Relaxed structures from a DFT study of a Ga vacancy near the interface of Al2O3 on As-terminated In0.5Ga0.5As(001)

They can include metastable forms and reference structures, such as a clean host or a free molecule. Learned potentials proposed many of the starting structures, and made any amorphous part.

A periodic cell (Al58As56Ga23H4In24O81, charge -1), relaxed in r2SCAN:
246
Lattice="11.849 0 0 0 11.7451 0 -0.5169 -0.4714 31.2563" pbc="T T T"
As 7.919 2.081 0.19
As 4.169 4.767 0.231
As 0.951 0.782 0.253
H 5.28 5.802 0.314
As 8.148 7.795 0.265
As 10.807 5.021 0.427
As 0.827 6.694 0.507
As 9.65 9.759 0.616
As 3.526 9.44 0.656
In 0.048 2.867 1.543
In 5.86 8.805 1.556
Ga 2.723 11.569 1.606
Ga 8.578 0.087 1.725
In 5.789 3.045 1.687
Ga 2.718 5.835 1.935
Ga 9.083 6.06 1.868
In 11.761 8.75 1.907
As 4.187 1.407 3.019
As 10.156 1.498 3.074
As 7.483 4.516 3.1
As 4.283 7.301 3.205
As 7.329 10.269 3.205
As 1.5 4.223 3.3
As 1.484 10.255 3.325
As 10.223 7.397 3.523
In 5.756 0.037 4.646
Ga 8.788 2.941 4.572
In 11.682 0.025 4.663
Ga 2.943 2.841 4.68
In 5.835 5.836 4.7
Ga 2.906 8.762 4.691
In -0.032 5.761 4.788
Ga 8.747 8.876 4.774
As 1.519 1.43 6.137
As 7.426 1.486 6.08
As 4.277 4.322 6.157
As 10.117 4.345 6.16
As 1.556 7.307 6.172
As 7.392 7.354 6.173
As 4.232 10.276 6.152
As 10.145 10.316 6.193
Ga 2.878 -0.016 7.63
Ga 8.79 0.051 7.606
In -0.069 2.918 7.619
Ga 2.909 5.826 7.601
Ga 8.785 5.883 7.611
In -0.066 8.806 7.617
In 5.882 2.908 7.655
In 5.83 8.835 7.663
As 4.261 1.448 9.104
As 10.172 1.469 9.085
As 1.522 4.412 9.072
As 7.444 4.429 9.107
As 4.245 7.297 9.066
As 10.162 7.344 9.075
As 1.523 10.281 9.095
As 7.462 10.32 9.082
Ga 2.891 2.951 10.547
Ga 8.848 2.976 10.546
Ga 2.889 8.766 10.519
In -0.051 0.036 10.575
In 5.911 0.035 10.6
In -0.095 5.869 10.553
In 5.808 5.859 10.598
Ga 8.831 8.857 10.558
As 4.312 10.208 11.933
As 1.524 1.537 12.018
As 7.493 1.575 12.047
As 1.478 7.366 11.994
As 7.44 7.361 11.987
As 10.218 10.317 12.044
As 10.24 4.35 12.058
As 4.214 4.397 12.075
Ga 3.035 0.044 13.311
Ga 8.819 5.867 13.385
Ga 8.938 0.163 13.484
Ga 2.685 5.807 13.487
In 5.909 8.855 13.524
In 5.759 2.854 13.589
In -0.06 8.827 13.551
In 0.086 3.05 13.676
As 1.626 10.418 14.791
As 4.106 7.333 14.852
As 10.071 7.315 14.905
As 7.591 10.428 14.864
As 4.058 1.479 14.954
As 7.488 4.421 14.958
As 10.336 1.534 15.141
As 1.666 4.419 15.247
In 6.079 6.27 16.097
In 5.751 -0.009 16.212
Ga 2.992 9.027 16.311
Ga 9.019 9.041 16.348
In -0.159 5.905 16.4
Ga 8.887 3.058 16.52
In 0.237 0.039 16.593
As 0.913 8.107 17.475
As 6.805 8.262 17.557
H 8.566 0.454 17.705
As 7.44 1.464 17.692
As 10.906 9.7 17.93
As 4.797 9.88 17.871
As 3.988 2.384 18.049
As 2.449 0.424 18.115
As 10.065 4.608 18.207
H 1.262 7.825 18.924
Al 2.816 3.707 19.515
O 6.819 5.813 19.735
O 9.519 11.375 19.75
O 1.289 4.55 19.759
O -0.081 1.81 19.924
Al -0.261 3.609 19.858
Al 8.584 5.629 19.944
Al 6.859 7.746 19.933
Al 7.407 1.7 20.137
Al 1.504 0.927 20.27
O 6.851 9.484 20.326
O 3.745 5.023 20.423
O 8.704 7.391 20.42
Al 10.325 0.922 20.503
O 9.09 2.243 20.494
Al 8.226 10.578 20.532
Al 4.407 1.925 20.6
Al 5.495 10.716 20.624
O 4.358 0.248 20.748
O 6.061 2.763 20.655
O 7.019 0.102 20.815
Al 5.412 5.589 20.795
O 2.488 2.387 20.911
Al 2.057 5.725 21.01
O 5.363 7.353 21.038
O 0.952 -0.223 21.422
O 2.564 7.39 21.415
O 11.078 3.727 21.59
O 8.676 4.862 21.569
O 0.312 6.264 21.593
Al 9.753 8.152 21.693
O 11.452 8.751 21.898
O 9.058 9.79 21.893
Al 9.258 3.218 22
Al 4.089 8.152 22.013
O 4.659 9.841 22.027
O 10.373 0.652 22.301
Al 6.099 3.229 22.421
O 6.18 5.038 22.355
Al 1.006 7.702 22.417
O 4.368 2.631 22.472
O 1.949 4.667 22.483
Al 0.534 10.244 22.452
O 7.716 2.44 22.61
Al 0.145 4.851 22.617
Al 2.621 3.055 22.68
Al 7.847 5.798 22.891
O 9.191 7.063 23.001
O 1.827 9.253 23.074
Al 9.642 10.784 23.225
Al 11.309 1.75 23.353
O 1.112 2.386 23.354
Al 4.688 10.89 23.521
O 5.803 0.652 23.745
O 9.994 2.898 23.672
O 4.024 7.592 23.73
O 11.297 10.63 23.866
O 8.364 -0.074 24.013
Al 7.379 1.399 24.001
O 3.437 0.434 24.09
O 1.184 7.128 24.109
O 7.005 6.942 24.24
O 6.072 3.056 24.303
O 11.373 5.052 24.294
Al 4.552 1.867 24.383
O 8.244 4.764 24.354
O 6.031 9.914 24.352
O 8.948 9.329 24.544
O 3.14 3.203 24.608
Al 8.718 7.607 24.64
Al 2.508 8.434 24.574
Al 5.316 7.08 24.795
O 3.665 9.877 24.838
Al 9.88 4.208 24.871
Al 7.607 10.347 24.95
O -0.148 1.329 25.052
Al 6.619 4.543 25.085
Al 1.438 2.336 25.202
O 5.052 5.373 25.265
Al 0.78 5.881 25.338
Al -0.219 -0.367 25.424
Al 2.932 -0.373 25.646
O 7.832 1.584 25.791
Al 3.545 4.509 25.794
O 2.453 5.819 25.964
O 9.492 6.854 25.974
Al 5.212 9.764 25.964
O 1.27 10.67 25.962
O 4.856 1.905 26.236
O 0.91 3.675 26.211
O 2.364 1.232 26.265
O 5.244 8.001 26.315
O 2.155 8.355 26.335
O 9.79 3.374 26.422
O 10.218 -0.076 26.487
Al 9.463 1.573 26.569
O 7.001 10.176 26.59
Al 6.48 2.256 26.722
O 6.774 4.019 26.74
O 0.249 6.583 26.891
O 4.329 11.043 26.855
Al 10.557 7.422 27.226
O 11.08 9.135 27.27
Al 1.068 9.472 27.355
Al 3.425 1.954 27.509
O 3.431 3.771 27.451
Al 2.071 6.897 27.48
Al 1.03 3.597 27.966
Al 5.137 7.537 28.05
Al 10.526 10.703 27.988
Al 9.614 3.627 28.248
O 9.304 1.852 28.341
Al 6.694 4.763 28.339
O 3.761 6.453 28.27
Al 7.587 9.946 28.252
O 6.818 1.932 28.387
O 6.523 6.499 28.444
O 8.307 8.399 28.378
O 0.353 11.038 28.403
O 1.759 2.055 28.583
Al 4.668 11.147 28.619
O 11.268 4.011 28.667
O 1.608 5.184 28.74
O 1.706 8.364 28.678
O 8.956 11.033 28.716
O 8.4 4.82 28.776
O 10.275 6.674 28.836
O 4.634 9.086 28.766
O 4.368 1.263 28.89
Al 3.536 4.813 28.974
O 6.457 11.108 29.012
Al 8.38 6.796 29.091
O 2.88 10.962 29.131
Al 7.93 0.74 29.173
O 5.355 4.007 29.191
Al 1.467 0.391 29.319
Al -0.209 5.607 29.442
Al 2.995 9.211 29.574
Al 5.605 2.27 29.665
H 9.578 9.446 30.444

A periodic cell (Al58As56Ga23H4In24O81, charge -1), relaxed in r2SCAN:
246
Lattice="11.849 0 0 0 11.7451 0 -0.5169 -0.4714 31.2563" pbc="T T T"
As 0.939 0.732 0.249
As 7.961 2.052 0.171
As 4.191 4.759 0.241
As 8.16 7.793 0.245
H 5.307 5.787 0.336
As 10.813 4.993 0.445
As 0.832 6.671 0.537
As 3.508 9.385 0.643
As 9.67 9.745 0.618
In 0.052 2.826 1.556
In 5.85 8.787 1.567
Ga 2.716 11.518 1.611
Ga 8.595 0.063 1.74
In 5.812 3.003 1.696
Ga 9.085 6.037 1.869
In 11.763 8.725 1.94
Ga 2.733 5.807 1.958
As 4.197 1.361 3.022
As 10.171 1.461 3.106
As 7.496 4.483 3.117
As 4.296 7.271 3.234
As 7.341 10.235 3.215
As 1.514 4.183 3.312
As 1.496 10.222 3.358
As 10.22 7.361 3.54
Ga 8.801 2.905 4.608
In 5.766 -0.002 4.669
In 11.695 -0.011 4.712
Ga 2.957 2.798 4.699
In 5.845 5.796 4.733
Ga 2.92 8.726 4.732
In -0.024 5.722 4.805
Ga 8.75 8.836 4.805
As 7.437 1.44 6.112
As 1.544 1.394 6.177
As 4.29 4.271 6.189
As 10.138 4.306 6.196
As 1.565 7.259 6.203
As 7.405 7.31 6.213
As 4.255 10.234 6.193
As 10.153 10.267 6.231
Ga 2.921 5.776 7.642
Ga 2.901 -0.059 7.679
Ga 8.802 0.002 7.654
In -0.044 2.882 7.667
In 5.889 2.852 7.701
Ga 8.802 5.836 7.659
In -0.056 8.753 7.663
In 5.85 8.789 7.72
As 10.206 1.412 9.12
As 1.539 4.374 9.142
As 7.465 4.367 9.147
As 4.259 7.239 9.112
As 10.182 7.292 9.135
As 1.541 10.228 9.135
As 7.476 10.278 9.149
As 4.283 1.392 9.176
In -0.028 -0.024 10.629
Ga 2.904 2.898 10.615
Ga 8.872 2.905 10.587
In -0.08 5.827 10.643
In 5.829 5.797 10.642
Ga 2.909 8.716 10.57
Ga 8.856 8.812 10.627
In 5.92 -0.031 10.704
As 7.459 7.301 12.026
As 4.322 10.117 12.026
As 1.561 1.453 12.096
As 7.559 1.498 12.111
As 4.274 4.301 12.143
As 10.242 4.281 12.115
As 1.478 7.358 12.086
As 10.258 10.268 12.124
Ga 3.064 -0.046 13.419
Ga 8.803 5.793 13.444
Ga 2.853 5.852 13.469
Ga 9 0.109 13.607
In 5.945 8.747 13.617
In -0.02 2.84 13.716
In 5.893 2.8 13.692
In -0.009 8.861 13.708
As 4.181 7.244 14.946
As 10.059 7.297 14.908
As 7.607 10.352 14.926
As 4.157 1.389 14.994
As 1.647 10.466 15.04
As 7.458 4.484 15.053
As 1.379 4.607 15.116
As 10.424 1.361 15.365
In 5.748 -0.148 16.28
Ga 8.85 2.986 16.444
Ga 3.003 8.897 16.354
Ga 8.953 8.916 16.402
In 5.614 5.75 16.56
In 11.518 5.963 16.575
As 2.211 3.109 16.856
In 0.512 -0.065 17.183
As 4.598 3.493 17.52
As 6.723 8.009 17.51
As 0.893 8.047 17.607
H 8.489 0.405 17.748
As 7.379 1.442 17.687
As 4.869 9.653 17.889
As 10.801 9.549 18.035
As 9.994 4.579 18.255
H 1.231 7.709 19.045
Al 2.819 3.933 19.141
Al 1.395 0.92 19.749
O 9.548 -0.271 19.8
O -0.116 1.954 19.783
Al -0.2 3.742 19.843
O 1.317 4.675 19.826
O 6.847 5.844 19.78
Al 6.881 7.785 19.91
Al 8.605 5.689 19.965
Al 7.343 1.73 20.104
O 2.628 2.303 20.075
O 4.414 0.29 20.24
O 6.895 9.532 20.262
Al 10.294 1.126 20.39
O 3.733 5.085 20.428
O 8.709 7.452 20.448
O 9.001 2.364 20.474
Al 8.243 10.626 20.506
Al 5.518 10.743 20.49
Al 4.299 1.928 20.598
O 5.947 2.727 20.635
O 7.026 0.135 20.839
Al 5.387 5.653 20.758
Al 2.111 5.778 21.015
O 5.381 7.426 21.032
O 0.994 -0.163 21.082
O 2.575 7.468 21.382
O 11.143 3.713 21.64
O 8.692 4.922 21.59
O 0.306 6.352 21.593
Al 9.764 8.23 21.713
O 11.476 8.851 21.798
O 9.073 9.889 21.915
Al 9.215 3.281 22.03
Al 4.097 8.253 21.962
O 4.659 9.978 21.952
O 10.405 0.94 22.215
Al 0.608 10.368 22.229
O 4.188 2.639 22.34
O 6.133 5.048 22.315
Al 1.014 7.818 22.337
Al 6.018 3.241 22.386
O 1.949 4.782 22.539
O 7.671 2.485 22.615
Al 0.127 4.964 22.61
Al 7.789 5.848 22.861
Al 9.752 11.137 22.946
Al 2.673 3.281 22.954
O 9.191 7.1 23.004
O 1.869 9.391 22.961
Al 11.326 2.049 23.295
O 1.203 2.434 23.376
Al 4.735 10.919 23.511
O 11.331 10.78 23.647
O 5.81 0.704 23.685
O 9.962 3.102 23.718
O 4.026 7.676 23.681
O 8.434 -0.097 23.963
Al 7.414 1.369 23.953
O 3.467 0.464 24.101
O 1.176 7.311 24.054
O 5.927 3.12 24.237
O 6.972 6.993 24.194
O 8.151 4.822 24.339
O 11.429 5.146 24.302
O 6.086 9.964 24.319
Al 4.571 1.854 24.465
Al 2.513 8.554 24.504
O 3.2 3.252 24.684
Al 8.713 7.51 24.679
Al 5.298 7.138 24.764
O 8.981 9.177 24.839
O 3.71 9.923 24.799
Al 7.706 10.288 24.923
O -0.203 1.403 24.968
Al 9.835 4.481 24.961
Al 6.547 4.551 25.061
Al -0.236 -0.326 25.269
Al 1.399 2.307 25.263
O 5.02 5.445 25.284
Al 0.768 6.096 25.271
Al 2.939 -0.371 25.636
O 7.849 1.627 25.718
O 1.239 10.682 25.843
Al 3.54 4.573 25.865
O 2.395 5.838 25.927
O 9.575 6.56 25.896
Al 5.269 9.812 25.943
O 2.382 1.22 26.278
O 4.894 1.869 26.264
O 0.905 3.586 26.299
O 5.259 8.049 26.294
O 2.181 8.397 26.279
O 10.246 -0.046 26.4
O 9.771 3.458 26.418
Al 9.516 1.636 26.479
O 7.011 10.243 26.558
Al 6.52 2.244 26.726
O 6.732 4.016 26.715
O 0.253 6.663 26.866
O 4.322 11.029 26.856
Al 10.507 7.404 27.207
O 11.067 9.123 27.215
Al 1.052 9.483 27.286
Al 2.063 6.939 27.45
Al 3.438 1.951 27.542
O 3.462 3.775 27.473
Al 10.553 10.72 27.888
Al 1.013 3.564 28.026
Al 5.124 7.545 28.019
Al 9.61 3.627 28.239
O 3.746 6.448 28.22
O 8.374 8.338 28.223
Al 7.638 9.913 28.185
O 9.333 1.838 28.268
Al 6.679 4.768 28.32
O 0.385 11.034 28.33
O 6.859 1.914 28.38
O 6.507 6.507 28.425
O 1.797 2.036 28.621
O 1.709 8.389 28.627
Al 4.696 11.124 28.621
O 11.255 3.985 28.715
O 8.998 11.002 28.658
O 8.384 4.819 28.759
O 1.596 5.167 28.76
O 10.282 6.644 28.823
O 4.631 9.078 28.768
O 4.411 1.246 28.894
Al 3.52 4.824 28.993
O 6.5 11.059 28.989
Al 7.97 0.704 29.138
Al 8.385 6.78 29.078
O 2.904 10.964 29.149
O 5.377 3.995 29.202
Al 1.477 0.361 29.322
Al -0.214 5.587 29.477
Al 2.988 9.21 29.563
Al 5.647 2.26 29.666
H 9.608 9.452 30.45

A periodic cell (Al58As56Ga23H4In24O81, charge -1), relaxed in r2SCAN:
246
Lattice="11.849 0 0 0 11.7451 0 -0.5169 -0.4714 31.2563" pbc="T T T"
As 0.963 0.803 0.25
As 7.941 2.083 0.152
As 4.195 4.813 0.244
H 5.298 5.856 0.327
As 8.143 7.805 0.273
As 10.813 5.052 0.465
As 0.834 6.723 0.535
As 3.515 9.451 0.647
As 9.636 9.771 0.647
In 0.052 2.883 1.566
In 5.844 8.83 1.586
Ga 2.72 11.586 1.619
Ga 8.566 0.114 1.735
In 5.805 3.079 1.685
Ga 9.078 6.095 1.903
In 11.751 8.774 1.942
Ga 2.726 5.865 1.958
As 4.181 1.454 3.05
As 10.139 1.528 3.107
As 7.475 4.545 3.14
As 7.308 10.309 3.242
As 1.489 4.263 3.338
As 4.264 7.342 3.256
As 1.471 10.292 3.358
As 10.206 7.436 3.572
Ga 8.773 2.974 4.621
In 5.731 0.076 4.692
In 11.658 0.057 4.707
Ga 2.929 2.891 4.732
In 5.814 5.866 4.744
Ga 2.88 8.805 4.747
In -0.049 5.8 4.84
Ga 8.722 8.92 4.827
As 7.392 1.532 6.145
As 1.487 1.475 6.191
As 4.241 4.393 6.239
As 10.089 4.391 6.222
As 1.518 7.365 6.245
As 7.353 7.4 6.231
As 4.195 10.328 6.219
As 10.111 10.368 6.265
Ga 2.828 0.033 7.705
Ga 8.747 0.102 7.689
In -0.094 2.967 7.682
In 5.838 2.955 7.724
Ga 2.872 5.913 7.704
Ga 8.739 5.927 7.677
In -0.106 8.861 7.707
In 5.785 8.877 7.733
As 4.197 1.506 9.184
As 10.139 1.532 9.169
As 1.488 4.466 9.157
As 7.383 4.488 9.191
As 4.178 7.418 9.209
As 10.106 7.394 9.152
As 1.471 10.348 9.214
As 7.388 10.382 9.169
Ga 2.858 3.022 10.649
Ga 8.797 3.033 10.623
In -0.144 5.92 10.624
Ga 8.756 8.905 10.629
In -0.109 0.1 10.697
In 5.801 0.07 10.699
In 5.732 5.921 10.691
Ga 2.829 8.897 10.729
As 7.419 1.605 12.096
As 10.174 4.425 12.137
As 1.416 7.38 12.123
As 7.346 7.444 12.069
As 10.137 10.363 12.124
As 1.442 1.671 12.165
As 4.165 4.434 12.211
As 4.203 10.418 12.229
Ga 8.744 5.949 13.446
Ga 8.802 0.168 13.556
Ga 2.807 0.259 13.646
In -0.107 8.903 13.62
In 5.894 3.033 13.687
Ga 2.668 5.865 13.658
In 5.796 8.861 13.674
In -0.12 3.05 13.818
As 9.978 7.424 14.929
As 4.056 7.328 14.987
As 1.495 10.481 15.004
As 7.439 10.472 14.968
As 7.463 4.624 15.074
As 10.143 1.499 15.209
As 4.286 1.801 15.342
As 1.379 4.508 15.425
Ga 2.884 8.991 16.4
Ga 8.787 8.993 16.416
In 5.722 -0.022 16.53
Ga 8.723 3.076 16.541
In 5.525 5.758 16.508
In 11.42 6.012 16.547
In -0.095 -0.015 16.751
As 4.527 3.398 17.398
As 6.601 8.018 17.516
As 0.773 8.126 17.579
H 8.55 0.501 17.818
As 2.032 1.077 17.817
Al 2.127 3.548 17.826
As 7.404 1.492 17.875
As 4.758 9.69 17.934
As 10.682 9.634 18.036
As 10.02 4.52 18.243
H 1.109 7.838 19.025
O 1.432 4.356 19.387
Al -0.156 3.569 19.812
O 6.889 5.828 19.755
O 9.521 11.393 19.764
Al 8.63 5.646 19.942
Al 6.91 7.772 19.908
O -0.103 1.792 19.993
O 4.525 0.362 20.25
Al 1.483 0.908 20.169
O 6.904 9.535 20.22
Al 7.377 1.719 20.338
O 8.765 7.415 20.373
Al 10.324 0.924 20.537
O 9.102 2.248 20.504
O 3.96 4.945 20.481
Al 8.26 10.588 20.572
Al 5.548 10.762 20.554
O 5.959 2.775 20.669
Al 4.324 1.962 20.762
Al 2.302 5.461 20.792
Al 5.485 5.633 20.816
O 7.062 0.09 20.981
O 2.548 2.085 21.021
O 5.488 7.416 21.067
O 0.945 11.358 21.186
O 2.694 7.264 21.282
O 0.45 6.172 21.371
O 11.125 3.735 21.538
O 8.731 4.899 21.569
Al 9.821 8.135 21.647
O -0.316 8.656 21.825
Al 4.119 8.182 21.931
O 9.131 9.765 21.883
O 4.665 9.945 21.949
Al 9.303 3.263 21.958
Al 1.146 7.599 22.206
O 10.396 0.641 22.326
O 1.953 4.494 22.337
Al 0.598 10.165 22.336
Al 6.082 3.28 22.428
O 6.247 5.067 22.391
O 7.698 2.442 22.514
Al 0.212 4.875 22.506
O 4.383 2.581 22.552
Al 2.578 2.894 22.659
Al 7.886 5.827 22.883
O 1.946 9.195 22.907
O 9.246 7.074 22.977
Al 9.7 10.758 23.217
Al 11.258 1.754 23.402
O 1.109 2.215 23.452
Al 4.745 10.871 23.523
O 9.982 2.949 23.632
O 4.09 7.612 23.661
O 5.846 0.634 23.752
O 11.395 10.609 23.793
Al 7.428 1.398 23.944
O 8.4 -0.089 23.964
O 1.265 7.09 23.952
O 3.479 0.415 24.074
O -0.4 5.049 24.213
O 7.06 6.983 24.227
O 6.124 3.05 24.296
O 8.275 4.793 24.339
O 6.078 9.886 24.331
Al 4.587 1.851 24.385
Al 2.557 8.413 24.463
O 9.015 9.342 24.538
O 3.134 3.171 24.629
Al 8.773 7.619 24.615
Al 5.36 7.085 24.744
Al 9.923 4.276 24.837
O 3.698 9.859 24.798
Al 7.655 10.349 24.933
Al 6.658 4.549 25.064
O -0.381 1.354 25.161
O 5.084 5.376 25.223
Al 0.818 5.943 25.236
Al 1.461 2.327 25.251
Al -0.23 11.33 25.39
Al 2.962 11.345 25.618
O 7.944 1.608 25.714
Al 3.583 4.496 25.766
O 2.463 5.785 25.906
O 9.555 6.825 25.926
Al 5.255 9.739 25.944
O 1.285 10.667 25.917
O 4.919 1.876 26.224
O 2.15 8.325 26.227
O 2.389 1.192 26.265
O 0.897 3.604 26.266
O 5.267 7.98 26.288
Al 9.663 1.563 26.409
O 9.84 3.43 26.372
O 10.197 -0.222 26.451
O 7.041 10.155 26.57
Al 6.572 2.239 26.656
O 6.801 4.015 26.716
O 0.289 6.566 26.821
O 4.351 11.003 26.833
Al 10.602 7.379 27.203
O 11.128 9.085 27.267
Al 1.1 9.445 27.294
O 3.483 3.759 27.425
Al 2.101 6.881 27.409
Al 3.474 1.943 27.488
Al 1.031 3.56 28.002
Al 5.164 7.509 28.022
Al 10.561 10.653 27.972
O 9.402 1.81 28.216
Al 9.643 3.603 28.176
O 3.78 6.424 28.217
Al 7.625 9.929 28.239
O 6.899 1.926 28.334
Al 6.721 4.732 28.325
O 6.547 6.471 28.436
O 8.336 8.372 28.364
O 0.39 11.016 28.378
O 1.813 2.034 28.592
O 1.773 8.353 28.603
Al 4.71 11.132 28.594
O 11.273 3.971 28.708
O 9.006 10.994 28.733
O 8.43 4.789 28.756
O 1.622 5.147 28.75
O 10.311 6.638 28.815
O 4.669 9.054 28.755
O 4.425 1.241 28.856
Al 3.553 4.794 28.953
O 6.495 11.096 28.978
Al 8.034 0.748 29.098
Al 8.406 6.768 29.075
O 2.925 10.952 29.127
O 5.388 3.973 29.189
Al 1.501 0.366 29.304
Al -0.203 5.566 29.477
Al 3.03 9.197 29.549
Al 5.678 2.232 29.612
H 9.561 9.477 30.478

A periodic cell (Al58As56Ga23H4In24O81, net moment 1 μB), relaxed in r2SCAN:
246
Lattice="11.849 0 0 0 11.7451 0 -0.5169 -0.4714 31.2563" pbc="T T T"
As 0.945 0.79 0.249
As 7.918 2.088 0.198
As 4.165 4.772 0.231
H 5.273 5.81 0.32
As 8.141 7.799 0.266
As 10.78 5.013 0.424
As 0.802 6.68 0.501
As 9.637 9.765 0.619
As 3.518 9.448 0.657
In 0.034 2.87 1.539
In 5.852 8.81 1.552
Ga 2.713 11.577 1.603
Ga 8.565 0.092 1.728
In 5.779 3.051 1.687
Ga 2.702 5.837 1.927
Ga 9.073 6.064 1.871
In 11.753 8.751 1.894
As 4.172 1.419 3.022
As 10.142 1.504 3.077
As 7.469 4.523 3.105
As 4.265 7.308 3.201
As 7.313 10.275 3.209
As 1.483 4.23 3.3
As 1.469 10.259 3.319
As 10.213 7.409 3.523
In 5.739 0.046 4.641
Ga 8.774 2.949 4.569
In 11.665 0.028 4.657
Ga 2.926 2.854 4.679
In 5.815 5.844 4.693
Ga 2.889 8.768 4.684
In -0.047 5.771 4.782
Ga 8.732 8.886 4.77
As 1.497 1.439 6.135
As 7.406 1.495 6.08
As 4.21 10.287 6.149
As 4.254 4.342 6.164
As 10.1 4.359 6.16
As 1.537 7.318 6.174
As 7.373 7.364 6.169
As 10.124 10.329 6.197
Ga 2.853 -0.007 7.619
Ga 8.767 0.065 7.604
In -0.087 2.931 7.611
In 5.861 2.923 7.643
Ga 2.888 5.846 7.606
Ga 8.766 5.897 7.602
In -0.088 8.816 7.611
In 5.809 8.847 7.65
As 4.239 1.459 9.094
As 10.147 1.487 9.087
As 1.504 4.42 9.077
As 7.421 4.444 9.101
As 4.221 7.332 9.078
As 10.138 7.361 9.076
As 1.498 10.296 9.097
As 7.433 10.332 9.085
Ga 2.879 2.954 10.534
Ga 8.821 2.996 10.536
In -0.118 5.882 10.539
Ga 2.859 8.797 10.532
In -0.085 0.043 10.564
In 5.876 0.049 10.589
In 5.795 5.888 10.58
Ga 8.804 8.873 10.552
As 1.474 1.572 12.014
As 7.468 1.577 12.043
As 1.45 7.378 11.992
As 7.41 7.387 11.994
As 4.279 10.258 11.973
As 10.183 10.336 12.048
As 4.186 4.427 12.057
As 10.203 4.375 12.051
Ga 2.877 0.038 13.318
Ga 8.805 5.901 13.382
Ga 8.911 0.178 13.498
In 5.817 2.996 13.542
Ga 2.655 5.819 13.476
In -0.097 8.833 13.533
In 5.874 8.865 13.534
In 0.024 3.072 13.669
As 4.292 1.341 14.842
As 4.076 7.332 14.845
As 1.562 10.409 14.825
As 10.077 7.309 14.913
As 7.588 10.411 14.868
As 7.499 4.462 14.99
As 10.306 1.539 15.151
As 1.655 4.399 15.215
In 6.034 6.27 16.111
Ga 2.973 9.02 16.305
In 5.836 -0.072 16.367
In -0.152 5.887 16.416
Ga 9.012 9.019 16.362
Ga 8.88 3.063 16.54
In 0.175 0.034 16.628
As 0.906 8.099 17.48
As 6.791 8.245 17.561
H 8.601 0.492 17.762
As 7.459 1.485 17.765
As 4.765 9.821 17.893
As 3.938 2.36 17.961
As 10.885 9.676 17.958
As 2.421 0.396 18.09
As 10.068 4.604 18.21
H 1.271 7.824 18.926
Al 2.823 3.717 19.467
O 1.297 4.552 19.74
O 6.828 5.821 19.729
O 9.536 11.38 19.753
O -0.06 1.814 19.927
Al -0.251 3.61 19.861
Al 8.589 5.636 19.946
Al 6.871 7.754 19.939
Al 7.426 1.711 20.225
Al 1.519 0.922 20.256
O 6.868 9.5 20.31
O 3.76 5.019 20.383
O 8.715 7.397 20.416
Al 10.349 0.921 20.513
O 9.124 2.251 20.497
Al 8.251 10.581 20.547
Al 4.413 1.924 20.59
O 6.045 2.773 20.641
O 4.383 0.246 20.651
Al 5.53 10.724 20.66
Al 5.418 5.6 20.785
O 7.047 0.102 20.873
O 2.531 2.389 20.866
Al 2.071 5.726 20.993
O 5.374 7.366 21.036
O 0.98 -0.23 21.41
O 2.584 7.388 21.406
O 11.09 3.74 21.589
O 8.68 4.866 21.567
O 0.33 6.266 21.581
Al 9.775 8.15 21.692
O 11.472 8.751 21.894
O 9.078 9.785 21.897
Al 9.276 3.23 22.001
Al 4.098 8.164 22.016
O 4.673 9.86 22.036
O 10.397 0.646 22.302
O 6.181 5.043 22.344
Al 6.094 3.239 22.416
Al 1.025 7.701 22.413
O 4.374 2.611 22.463
O 1.968 4.663 22.46
Al 0.554 10.246 22.453
O 7.711 2.427 22.565
Al 0.165 4.859 22.614
Al 2.636 3.055 22.672
Al 7.852 5.805 22.893
O 9.206 7.063 22.997
O 1.849 9.25 23.069
Al 9.655 10.766 23.245
O 1.127 2.384 23.334
Al 11.321 1.751 23.354
Al 4.701 10.881 23.55
O 5.813 0.647 23.745
O 9.995 2.894 23.669
O 4.04 7.595 23.728
O 11.318 10.628 23.869
O 8.376 -0.07 24.008
Al 7.388 1.403 23.99
O 3.448 0.428 24.093
O 1.198 7.121 24.102
O 7.018 6.95 24.229
O 6.089 3.053 24.286
O 8.251 4.759 24.346
O 11.386 5.047 24.288
Al 4.562 1.861 24.385
O 6.046 9.91 24.364
O 8.961 9.339 24.543
O 3.154 3.205 24.597
Al 8.73 7.614 24.635
Al 2.521 8.43 24.578
Al 5.331 7.081 24.795
O 3.679 9.873 24.848
Al 9.89 4.209 24.87
O -0.124 1.332 25.045
Al 7.619 10.358 24.959
Al 6.631 4.534 25.088
Al 1.455 2.339 25.194
O 5.068 5.37 25.257
Al 0.793 5.876 25.34
Al -0.202 -0.362 25.428
Al 2.944 -0.373 25.655
O 7.839 1.587 25.784
Al 3.558 4.511 25.791
O 2.469 5.823 25.96
O 9.503 6.855 25.965
Al 5.228 9.761 25.979
O 1.285 10.672 25.966
O 4.869 1.91 26.231
O 0.926 3.683 26.201
O 2.379 1.237 26.261
O 5.26 7.998 26.318
O 2.161 8.353 26.334
O 9.802 3.374 26.421
O 10.231 -0.068 26.484
Al 9.467 1.577 26.573
O 7.016 10.182 26.598
Al 6.491 2.249 26.728
O 6.783 4.014 26.741
O 0.257 6.581 26.889
O 4.344 11.047 26.859
Al 10.565 7.425 27.22
O 11.088 9.139 27.263
O 3.442 3.773 27.448
Al 1.076 9.471 27.355
Al 3.434 1.957 27.511
Al 2.084 6.895 27.481
Al 1.042 3.602 27.96
Al 10.536 10.707 27.986
Al 5.15 7.537 28.055
O 9.312 1.857 28.344
Al 9.627 3.631 28.252
Al 6.705 4.762 28.34
O 3.775 6.454 28.27
Al 7.597 9.949 28.26
O 6.828 1.93 28.392
O 6.535 6.498 28.445
O 8.316 8.401 28.379
O 0.363 11.039 28.403
O 1.768 2.059 28.579
Al 4.678 11.15 28.625
O 11.282 4.018 28.665
O 1.62 5.195 28.729
O 1.714 8.363 28.678
O 8.967 11.039 28.716
O 8.411 4.823 28.773
O 10.284 6.679 28.83
O 4.642 9.088 28.767
O 4.377 1.266 28.89
Al 3.553 4.814 28.972
O 6.467 11.109 29.022
Al 8.389 6.797 29.089
O 2.888 10.965 29.133
Al 7.941 0.742 29.182
O 5.363 4.008 29.192
Al 1.474 0.394 29.318
Al -0.188 5.622 29.42
Al 3.001 9.213 29.574
Al 5.613 2.271 29.668
H 9.556 9.459 30.446
